Calculated properties

## tetragonal BaAl₄ in I4/mmm, No. 139
r2SCAN meta-GGA results
rms atomic displacement of barium per Cartesian direction at 0 K: 0.038 Å
rms atomic displacement of aluminum per Cartesian direction at 0 K: 0.058 Å

## Sr3Sn2O7 in Cmcm
r2SCAN meta-GGA results
pressure derivative of the highest mode frequency: 8.7 cm-1/GPa
mode Grüneisen parameter γ of the highest optical phonon: 1.56
lowest Grüneisen parameter among modes from 50 cm-1 upward: 0.4
bulk modulus (K): 138 GPa

## ZnTeO4 in C2/c, at 600 K
r2SCAN meta-GGA results
50% thermal conductivity accumulation frequency: 54 1/cm
90% thermal conductivity accumulation frequency: 230 1/cm

## rhombohedral Sc₃SnS₆ in R3̄, No. 148
r2SCAN meta-GGA results
mean phonon frequency ⟨ω⟩ for Sc atoms: 203 1/cm
mean phonon frequency ⟨ω⟩ for Sn atoms: 121 1/cm
mean phonon frequency ⟨ω⟩ for S atoms: 229 1/cm

## monoclinic Mg₂Ta₂VO₈ in C2/c, No. 15, at T = 300 K
r2SCAN+U results
κL along a: 4.8 W/m·K
κL along b: 5.5 W/m·K
LTC along the c-axis: 6.8 W/m·K

## cubic NiInCr₄S₈ in F4̄3m, No. 216
r2SCAN meta-GGA results
ΔHf: -1.0 eV per atom

## K3Cu3P2 in R-3m, electrons
r2SCAN + spin-orbit coupling results
S at carrier concentration 1e+18 cm⁻³ and T = 300 K: -516 μV/K
S at carrier concentration 1e+19 cm⁻³ and T = 300 K: -320 μV/K
S at carrier concentration 1e+20 cm⁻³ and T = 300 K: -144 μV/K
S at carrier concentration 1e+21 cm⁻³ and T = 300 K: -48 μV/K

## rhombohedral Sr₃Rh₂O₆ in R3̄c, No. 167
r2SCAN meta-GGA results
phonon free energy at 50 K: 55 meV atom⁻¹
phonon free energy at 100 K: 53 meV atom⁻¹
phonon free energy at 200 K: 42 meV atom⁻¹
phonon free energy at 298 K: 23 meV atom⁻¹
phonon free energy at 600 K: -75 meV atom⁻¹
phonon free energy at 1000 K: -262 meV atom⁻¹

## Y2AgAuS4 in P-6m2
r2SCAN and r2SCAN+rVV10 results
remark: has imaginary modes
clamped-ion dielectric permittivity ε(∞): 5.42
vibrational part of the static dielectric constant: 3.92
index of refraction (n): 2.33
optical anisotropy Δn: 0.304
R (below Eg): 0.159
optical polarizability: 30.0 Å³ per formula unit

## Cu3NbTe3S in R3m
r2SCAN + spin-orbit coupling results
remark: The undoped crystal's own electrons and holes change the coefficient by 10 μV/K or more up to 10¹⁸ per cm³ at 900 K, and the second set's often at heavier doping and lower temperature too. Those values hang on the gap, and on giving electrons and holes the same relaxation time. r2SCAN usually makes a gap too narrow. HSE06 gives these bands a gap of 1.39 eV
intrinsic Seebeck coefficient at 600 K: 322 μV/K
intrinsic Seebeck coefficient at 900 K: 236 μV/K

## orthorhombic DyMnO₃ in Pnma, No. 62, at T = 600 K
r2SCAN+U results
κ_lat: 3.0 W/m·K
lattice thermal conductivity without isotope scattering: 3.0 W/m·K
κL at 100 nm grain size: 2.6 W/m·K
lattice thermal diffusivity: 0.88 mm²/s
isochoric volumetric heat capacity: 3.43 MJ/(m³ K)
anharmonic phonon linewidth as a percentage of phonon frequency (weighted by heat capacity): 4.2

## orthorhombic BaGdFe₂O₅ in Pmma, No. 51
r2SCAN+U results
ΔHf: -2.6 eV per atom

## hexagonal SmZn₃P₃ in P6₃/mmc, No. 194
HSE06 hybrid DFT results
clamped-ion dielectric permittivity ε(∞): 11.3
index of refraction (n): 3.36
optical anisotropy Δn: 0.056
R (below Eg): 0.293
optical polarizability: 25.5 Å³ per formula unit

## orthorhombic SiB₃ in Imma, No. 74
r2SCAN + spin-orbit coupling results
intrinsic carrier concentration at 900 K: 1.2e+16 cm^-3

## monoclinic C₁₀H₈AgClN₂ in C2/c, No. 15
r2SCAN+rVV10 results
remark: without LO-TO splitting
highest optical phonon frequency at Γ: 3179 1/cm

## monoclinic Ag₃P₁₁ in Cm, No. 8
r2SCAN meta-GGA results
remark: signs depend on the cell's orientation
piezoelectric charge constant (d11): 0.1 pC/N
piezoelectric charge constant (d12): 0.2 pC/N
piezoelectric charge constant (d13): -0.1 pC/N
piezoelectric charge constant (d15): -3.5 pC/N
piezoelectric charge constant (d24): 2.1 pC/N
piezoelectric charge constant (d26): 0.4 pC/N